CaCoSi (Pnma) | r2SCAN | density: 4.21 g/cm³ | energy above competing phases: 156 meV/atom | cohesive energy: 4.16 eV/atom | states at Fermi level: 0.62 per eV per atom
Bi3SbTe2 (C2/c) | r2SCAN+rVV10 | energy of formation: -0.05 eV/atom
SiTeO₅ (C2/c), neutral O vacancy defect (Vac_{O}) | r2SCAN | change of the net moment by a vacancy: 0.00 μB
Ca₂AuAs (P2₁/m) | HSE06 | calculated least direct gap: 1.34 eV | calculated band gap with spin-orbit coupling: 0.83 eV
Pa₄ZrN₅ (I4/m) | PBEsol | volume: 14.2 Å³/atom
SrMg₂P₂ (P3̄m1) | r2SCAN | net moment: 0.00 μB/atom
CaMg2 (P63/mmc) | r2SCAN | net moment: 0.00 μB/atom
Al₃AsTe₃ (C222₁), carriers: holes | HSE06 with spin-orbit coupling where it matters, averaged at 300 K, over all directions | mean hole mass in HSE06: 0.58 mₑ
Ba₇Ga₂Bi (Cmc2₁) | r2SCAN+rVV10 | density: 4.70 g/cm³ | energy above competing phases: 42 meV/atom | cohesive energy: 2.89 eV/atom | states at Fermi level: 0.35 per eV per atom
ScIrO3 (R-3), Mg on Sc's site | derived from HSE06, and from the study of a defect (r2SCAN, against HSE06's band edges, with one trapped carrier's self-interaction removed) | distance of the dopant's acceptor level from the nearer band edge: 0.65 eV
Mo | r2SCAN | density: 10.19 g/cm³ | energy above competing phases: 2 meV/atom | cohesive energy: 5.63 eV/atom | states at Fermi level: 0.55 per eV per atom; vs observed: density = 10.22 g/cm³ (at STP), cohesive energy = 658 kJ/mol (atomisation enthalpy)
Ni₂Pt₇Zn₇Ga₂ (Cmmm) | r2SCAN | net moment: 0.00 μB/atom